First-principles data

formula & case & functional & remark & Maxwellian EII rate coefficient at kT_e = 2 eV [m³/s] & Maxwellian EII rate coefficient at kT_e = 3 eV [m³/s] & Maxwellian EII rate coefficient at kT_e = 5 eV [m³/s] & Maxwellian EII rate coefficient at kT_e = 10 eV [m³/s] \\
\hline
gaseous AuCl(PMe3) & name: chloro(trimethylphosphine)gold & binary-encounter-Bethe (BEB) theory on Hartree-Fock orbitals with an ωB97M-V threshold & not checked against measurements; Hartree-Fock's electronic state may differ from DFT's & 6.9e-16 & 5e-15 & 3e-14 & 1.5e-13 \\
gaseous BBr2(SH) & name: dibromo(sulfanyl)borane & binary-encounter-Bethe (BEB) theory on Hartree-Fock orbitals with an ωB97M-V threshold & not checked against measurements & 3.2e-16 & 2.9e-15 & 1.9e-14 & 9.8e-14 \\
gaseous AlF3(SMe2) & name: (dimethyl sulfide)trifluoroaluminium & binary-encounter-Bethe (BEB) theory on Hartree-Fock orbitals with an ωB97M-V threshold & not checked against measurements & 9.6e-17 & 1.1e-15 & 9.6e-15 & 6.5e-14 \\
gaseous Ru(EtCp)Me & name: (ethylcyclopentadienyl)(methyl)ruthenium & binary-encounter-Bethe (BEB) theory on Hartree-Fock orbitals with an ωB97M-V threshold & not checked against measurements; Hartree-Fock's electronic state may differ from DFT's & 1.3e-15 & 7.5e-15 & 4e-14 & 1.8e-13 \\
gaseous SbH2F & name: fluorodihydridoantimony & binary-encounter-Bethe (BEB) theory on Hartree-Fock orbitals with an ωB97M-V threshold & not checked against measurements & 1.6e-16 & 1.3e-15 & 8.2e-15 & 4.1e-14 \\
gaseous PdO(OH) & name: hydroxooxopalladium & binary-encounter-Bethe (BEB) theory on Hartree-Fock orbitals with an ωB97M-V threshold & not checked against measurements; its ionization threshold is unsure; Hartree-Fock's electronic state may differ from DFT's & 8.9e-17 & 8.8e-16 & 6.9e-15 & 4.2e-14 \\
gaseous GeH3(SH) & name: (sulfanyl)germane & binary-encounter-Bethe (BEB) theory on Hartree-Fock orbitals with an ωB97M-V threshold & not checked against measurements & 2.8e-16 & 2.2e-15 & 1.4e-14 & 6.8e-14 \\
gaseous Fe(CO)3(CNMe) & name: tricarbonyl(methyl isocyanide)iron & binary-encounter-Bethe (BEB) theory on Hartree-Fock orbitals with an ωB97M-V threshold & not checked against measurements; Hartree-Fock's electronic state may differ from DFT's; a ground state's spin is unsure & 7.8e-16 & 3.8e-15 & 1.9e-14 & 9.5e-14 \\
gaseous Ir(MeCp)(chd) & name: (1,3-cyclohexadiene)(methylcyclopentadienyl)iridium & binary-encounter-Bethe (BEB) theory on Hartree-Fock orbitals with an ωB97M-V threshold & not checked against measurements; Hartree-Fock's electronic state may differ from DFT's & 1.6e-15 & 9.7e-15 & 5.2e-14 & 2.4e-13 \\
gaseous Mo(CO)(NO) & name: carbonyl(nitrosyl)molybdenum & binary-encounter-Bethe (BEB) theory on Hartree-Fock orbitals with an ωB97M-V threshold & not checked against measurements; its ionization threshold is unsure; Hartree-Fock's electronic state may differ from DFT's; a ground state's spin is unsure & 5.5e-16 & 3.2e-15 & 1.7e-14 & 7.6e-14 \\
gaseous Al(acac) & name: (acetylacetonato)aluminium & binary-encounter-Bethe (BEB) theory on Hartree-Fock orbitals with an ωB97M-V threshold & not checked against measurements & 1.3e-15 & 6.5e-15 & 3e-14 & 1.3e-13 \\
gaseous TeOF4 & name: tetrafluorooxotellurium & binary-encounter-Bethe (BEB) theory on Hartree-Fock orbitals with an ωB97M-V threshold & not checked against measurements & 3e-17 & 3.9e-16 & 4e-15 & 3.1e-14 \\